PBEsol gives Pt2GeSi (Pmn21) a mean atomic volume of 15.5 Å³ per atom.
r2SCAN gives the (110) surface of L10 NiPd (P4/mmm) (7.5 Å film) a D(E) averaged from about 0.2 eV below to about 0.2 eV above EF of 1.198 states/eV per atom, a spin polarization near the Fermi level of -74.57 % and a highest spin magnetic moment among all atomic sites of 1.058 Bohr magnetons.
LDA predicts that Sc substituting for Zr in C15 ZrMo2 (Fd-3m) (1 in 8) has a D(E) averaged from about 0.4 eV below to about 0.4 eV above EF of 0.694 states/eV per atom.
r2SCAN predicts that FeCo2Pt (Pmmm) has a total magnetic moment per atom of 1.75 μB/atom.